| crystal | space group | case | method | work function [eV] |
|---|---|---|---|---|
| CuRuZn₂ | - | (110)-cut slab, about 8 Å thick, with Pd for the outermost Cu | r²SCAN | 4.78 |
| Al₃MnNi₂ | - | (110)-cut slab, about 8 Å thick, with Ga for the outermost Al | HSE | 4.76 |
| IrNi₃Se₈ | P-3m1, #164 | 2D slab, 2 layers | MS-PBEl | 5.16 |
| AgAlSe₂(10-10) slab | R-3m, #166 | 6.4 Å film | GGA-PBEsol | 4.82 |
| Ag₂Ca₃Zn(1 0 1) slab | P4/mmm, #123 | 3.4 Å film | r2SCAN+SOC | 3.03 |
| ordered Hf₀.₇₅Ti₀.₂₅Te₂ | R-3m, #166 | 2D slab, 2 layers | r2SCAN+D3(BJ) | 4.94 |
| ordered W₀.₂₅Mo₀.₇₅Ru(11-20) slab | P-6m2, #187 | 6.9 Å film | r²SCAN | 4.15 |
| BaInP(1 0 0) slab | Pnma, #62 | 11.4 Å film | r²SCAN | 3.45 |
| Cu₄MnS₅(1 0 0) slab | I-4, #82 | 8.1 Å film | BEEF-vdW | 5.85 |
| PtSi₂Zr₂(1 0 0) slab | Immm, #71 | 7.6 Å film | r²SCAN | 4.11 |
| MgZn₂(0 0 1) slab | C2/c, #15 | 9.7 Å film | GGA-PBEsol | 3.78 |
| Co₃TaTi₂(0 0 1) slab | Imma, #74 | 17.6 Å film | MGGAC | 4.53 |